Computed values

Mg/W(110) surface alloy with 0.25 ML Mg in the top layer by RPBE (remark: the added element's arrangement is assumed) → workfunction 4.29 eV
amorphous oxide of In and Ga in the atomic ratio 1:1, In atom (bonded to 5 O; 3.42 Å from the defect) at an O vacancy (charge +2; the missing O was bonded to 1 In and 2 Ga; nearest metals Ga at 1.9 Å, In at 2.5 Å, Ga at 2.7 Å, In at 3.4 Å and Ga at 3.5 Å) by DFT-r2SCAN (remark: not checked against measurements; a learned potential made the glass; includes a lasting rearrangement of the glass; without the cell's charged background, about 0.2 eV higher per unit of positive charge; with the core hole its sign may differ) → initial-state indium 1s core-electron binding energy minus its mean value in the film without defects 0.44 eV, In 1s binding energy shift without final-state effects, relative to the same atom in the absence of the defect 0.01 eV
methylated amorphous SiO2 (a model of SiOCH), with 2.8 Si-CH3 and 1.4 OH per nm², reaction CF3C2H4SH → C3H4F3S* + H* (by S-H scission, opening one of the surface's Si-O bonds), 1.45 nm² cell, gas at 10 Pa by transition-state theory on r2SCAN+rVV10 (remark: this method missed its lab check on sticking probabilities; one patch of a glass that a learned potential made; the product can fall back, so it assumes a further step that takes 1 s; the slab may have a lower form; with estimated vibrations) → log10(net TOF / s⁻¹) at 150 °C, without competing reactions -17.7, log10(net TOF / s⁻¹) at 250 °C, without competing reactions -17.1, log10(net TOF / s⁻¹) at 350 °C, without competing reactions -16.7, log10(net TOF / s⁻¹) at 450 °C, without competing reactions -16.4
gas-phase dissociative electron attachment e⁻ + tBuCHO → tBu⁻ + HCO, parent molecule: 2,2-dimethylpropanal by ωB97M-V//ωB97X-D3(BJ) (remark: not checked against measurements) → thermochemical reaction threshold ΔE(0 K) 3.53 eV
RuTi (space group Pm-3m), Cu migration by the vacancy mechanism, on Ti's site, paired with a vacancy of Ti, rich limits set by the pure elements or spontaneous vacancies, ignoring other compounds by PBEsol on r2SCAN geometries (remark: the same calculation in r2SCAN missed its lab check; may not be converged with the cell's size; an upper bound; diffusion in real samples may be far faster) → activation energy of diffusion with equilibrium vacancies, Ru-rich 5.32 eV, activation energy of diffusion with equilibrium vacancies, Ti-rich 6.83 eV
oxidation of the Ge-Sn bond in the GeSn cluster model GeH3-SnH3 by aqueous peracetic acid, microsolvated by 3 additional waters, 1 mol/L etchant, concerted oxidation by ωB97M-V/SMD//B3LYP-D4 (remark: this method missed its lab check; B3LYP-D4 and ωB97M-V disagree, so the saddle may be misplaced; probably too high, as this functional overestimates saddles with a long O-O bond) → Gibbs energy of activation at 25 °C taken as the largest increase from the reactants or any preceding minimum 139.0 kJ/mol, log₁₀(k_TST/s⁻¹) per bond (25 °C, [etchant] = 1 M) -11.6, Eyring log(k_2/M⁻¹ s⁻¹) per bond at 25 °C and infinite dilution -11.6
Si0.5Ge0.5(100)-(2×1):H with one H per dimer atom, F atom (bonded to Si of the surface; F-surface Si 1.65 Å) of reacted ClF3 (split into Cl (on Si) and 3 × F (on Si)), adsorbed at a surface density of 0.82 × 10¹⁴ per cm² by HSE06 ΔSCF on r2SCAN+rVV10 geometries (remark: not checked against measurements; one random arrangement of the alloy; other products may be lower) → ΔBE(F 1s) relative to the site-averaged value for F bonded to Cl in gas-phase ClF3 -2.93 eV
dissociative electron capture by gaseous SOF to give SO + F⁻ by CCSD(T)//ωB97X-D3(BJ) (remark: not checked against measurements) → thermochemical reaction threshold ΔE(0 K) 0.26 eV
CH3CNHCH3(a) → CH3CNHCH2(a) + H(a) on the Ir(111) facet by optB88-vdW//rev-vdW-DF2 (remark: not checked against measurements) → reaction energy E_rxn, non-interacting separate adsorbates -0.13 eV
cubic Cu (space group No. 225), free-standing 0.62 nm thick (111) film, slab of 3 atomic layers, ordered N adlayer (9 atoms/nm²) on the top surface by DFT-r2SCAN (remark: the adsorbed layer is unstable against desorbing as molecules) → relaxed d_1,2 (top layer = 1) 2.094 Å, relaxed d_2,3 (top layer = 1) 2.032 Å
InGaZnO4 (space group P2/m), Hg on Ga's site, with its cations ordered, in its lowest form at each charge by DD-r2SCAN (remark: not checked against measurements) → Ω_rel at q = 0 11.1 Å^3
*AlH(N(CH3)3) → *Al(N(CH3)3) + *H step on molybdenum (110) by r2SCAN+rVV10//rev-vdW-DF2 (remark: the same calculation in rev-vdW-DF2 missed its lab check) → reaction barrier measured from the adsorbed reactant 0.03 eV
2H-WSe2 (space group No. 194), H_i–V_Se pair, 2H polytype, at the measured lattice, charge +1, C3v symmetry, atom: the defect's H, with 3 W as neighbours by DFT-r2SCAN → Einstein frequency along the stiffest axis (all other atoms fixed) 1042 cm-1, Einstein wavenumber along the intermediate principal axis (all other atoms fixed) 820 cm-1, Einstein-oscillator wavenumber ν̃_E for one atom vibrating along its axis of smallest force constant in an otherwise rigid lattice 809 cm-1
clean Si(001)-2×1, strained by −3.0% in its plane, reaction Pb (adatom) + Si (top layer) → Pb (top layer) + Si (adatom) (an adatom's exchange into the top layer), 2.22 nm² cell by transition-state theory on RPBE//r2SCAN+rVV10 (remark: not checked against measurements; a structure isn't fully relaxed) → lg(k/s⁻¹) at 400 °C 2.7, lg(k/s⁻¹) at 600 °C 5.0, lg(k/s⁻¹) at 800 °C 6.5, lg(k/s⁻¹) at 1000 °C 7.5
Hf0.5Zr0.5O2/SiO2 on Si(001), Hf atom (bonded to 6 O at 1.95 to 2.48 Å; 0.8 Å into the amorphous SiO2 from the SiO2/Hf0.5Zr0.5O2 interface nearest the channel's lower face) in a stack by HSE06 ΔSCF (remark: atoms' shifts narrowly missed their lab check; one small model of the interface; a final state kept from drawing electrons into an empty level; the frozen core made Hf's shifts 21% too large in test molecules; includes this model's interface dipole) → Hf 4f core-electron binding energy shift (ΔCEBE), with the a-Hf0.5Zr0.5O2 interior average set to zero 0.59 eV
B-doped zinc-blende Al0.75Sc0.25N (2.08% of cations replaced), no applied stress, one SQS realization with cell contents Al35Sc12BN48 by DFT-PBEsol (remark: not checked against measurements) → energy relative to the wurtzite-type (B4) structure 90.8 meV per formula unit
a single W adatom on β-Si3N4(10-10) with 4.5 NH2 and 4.5 NH per nm², unreacted with the surface by r2SCAN+rVV10 (remark: this method missed its lab check; may include a change of the surface itself; rests on an intact structure that is metastable against reacting with the surface) → energy gain on adsorption of an isolated atom, E(slab) + E(free atom) − E(adatom/slab) 1.06 eV
the gas-phase reaction HfCl4(OH2) → HfCl4 + H2O by a collision-limit estimate on r2SCAN-D4//PBE0-D3(BJ) (remark: not checked against measurements) → log10 of the upper-bound first-order rate constant (s⁻¹) in the high-pressure limit at 200 °C 9.6, log10 of the upper-bound first-order rate constant (s⁻¹) in the high-pressure limit at 300 °C 10.7, log10 of the upper-bound first-order rate constant (s⁻¹) in the high-pressure limit at 400 °C 11.5
beta-Ga2O3 (space group C2/m), Ni on Ga's site, charge -1, spin 1, on the Ga site with 6 O at a mean 2.00 Å, about Cs symmetry, nucleus: O with 2 Ga at 1.80 Å and 1 Ni at 2.01 Å, 2.01 Å from the atom with the most spin by r2SCAN on HSE06 geometries → oxygen-17 quadrupole coupling constant (QCC) 6.46 MHz, Voronoi spin population of the atom 0.036 electrons
electron-impact ionization of (CF3CO)2O(g) with fragmentation (ion: CF3C(O)OCO⁺ as weakly associated fragments, neutral: CF3, outgoing electrons: 2), parent molecule: trifluoroacetic anhydride by ωB97M-V//ωB97X-D3(BJ) → thermochemical reaction threshold ΔE(0 K) 11.14 eV
zincite (ZnO), Li_Zn–F_O pair, charge-state-specific ground-state geometry by DFT-r2SCAN (remark: not checked against measurements) → Ω_rel at q = 0 0.0 Å^3, rate of change of formation energy with (001) in-plane biaxial tensile strain at charge 0 -9 meV/%, dE_f/dε for uniaxial stress ∥ [100] (ε > 0 in tension, q = 0, min. over orientations) -5 meV/%, highest slope of formation energy vs. tensile strain among defect orientations, uniaxial stress along [100], charge 0 2 meV/%
an extra Mo atom in organosilicate glass (SiCOH) with two methyl groups to three Si, charge +2, Fermi level at mid-gap, mean over cells' lowest sites by DD-PBE0 on r2SCAN geometries (remark: not checked against measurements; the glass is a bond-switching model) → dissolution energy with respect to a free Mo atom -0.94 eV
gaseous In(OH), name: hydroxoindium by ωB97M-V//ωB97X-D3(BJ) (remark: more diffuse functions might bind the anion more) → In 5p weight in the excess-electron MO of the relaxed anion 96 %, excess-electron orbital RMS radius (optimised anion) 3.0 Å
isolated neutral Br–Lu diatomic system, lowest-energy electronic solution found, classical scattering integral over the repulsive part of the pair potential, energy as E_CM by scalar-relativistic ωB97M-V (remark: not checked against measurements) → transport cross-section σ_tr at E = 100 eV 4.95 Å², transport cross-section σ_tr at E = 300 eV 3.10 Å², transport cross-section σ_tr at E = 1000 eV 1.73 Å², transport cross-section σ_tr at E = 3000 eV 0.964 Å²